DFT results

Q: What does HSE06 hybrid DFT give for SrLaO [C2/m]?
A: The calculated band gap is 0.0 eV.

Task: estimate the HSE06 hybrid DFT result for Sn15Os3O14 [Cm].
Answer: calculated band gap 2.5 eV

Q: What does HSE06 hybrid DFT give for KMnCmWO6 [P21]?
A: The calculated band gap is 3.1 eV.

Task: estimate the HSE06 hybrid DFT result for C8H16CuF6N4O4V [P2/c].
Answer: calculated band gap 3.3 eV

Task: estimate the HSE06 hybrid DFT result for W2MoTe2Se4 [P3m1].
Answer: calculated band gap 0.8 eV

Q: What does HSE06 hybrid DFT give for Cs2CaNb2O7 [I4/mmm]?
A: The calculated band gap is 2.9 eV.

Task: estimate the HSE06 hybrid DFT result for CoPaO4 [P4/nbm].
Answer: calculated band gap 2.9 eV

Q: What does HSE06 hybrid DFT give for Ti7Cl16 [P21/c]?
A: The calculated band gap is 1.1 eV.